Computed values

* intermetallic Sc2HfAu3 (space group Cmmm): r2SCAN meta-GGA N_3d(EF) of Sc in states/(eV·Sc atom) 0.98, N_5d(EF) of Hf in states/(eV·Hf atom) 1.39, N_5d(EF) of Au in states/(eV·Au atom) 0.12
* intermetallic Ta5Ga (space group Cmmm): r2SCAN meta-GGA bulk modulus 194 GPa
* cerium cobalt bromide Ce6CoBr10 (space group P-1): r²SCAN+rVV10 magnetic moment per atom 0.41 μB per atom
* Ba2CaCuGa2F14 (space group C2/c): r²SCAN+U average Bader volume of Ba 23.4 Å3, average Bader volume of Ca 11.3 Å3, average Bader volume of Cu 9.1 Å3, average Bader volume of Ga 6.4 Å3, average Bader volume of F 13.5 Å3
* K4Nb2OS10 (space group Pca21): r²SCAN+rVV10 shifted to the HSE06 gap long-wavelength refractive index 2.24, electronic contribution to the dielectric constant 5.02, optical constant n at 589 nm 2.41, birefringence Δn at long wavelengths 0.105, refractive-index anisotropy at 589 nm 0.122, E_onset (direct absorption, α = 1/μm) 2.55 eV
* Rb2LiNp2S6 (space group C2/m): r²SCAN+rVV10 formation energy from the elements -1.61 eV/atom
* intermetallic MgRh4Zn2Al (space group P4/mmm): r2SCAN meta-GGA main component Vzz of the EFG tensor at Mg 0.06 ×10²¹ V/m², EFG asymmetry parameter η at the Mg site 0.00, unsigned quadrupole coupling constant (QCC) of Mg 0.304 MHz, highest zero-field quadrupole resonance frequency of the Mg nuclei 0.091 MHz, main component Vzz of the EFG tensor at Rh 0.48 ×10²¹ V/m², EFG asymmetry parameter η at the Rh site 0.64
* O1-NiO2: r²SCAN+U+rVV10 stiffness coefficient c11 402 GPa, stiffness coefficient c12 93.1 GPa, stiffness coefficient c13 23.3 GPa, stiffness coefficient c33 45.2 GPa, stiffness coefficient c44 13.2 GPa, stiffness coefficient c14 -8.4 GPa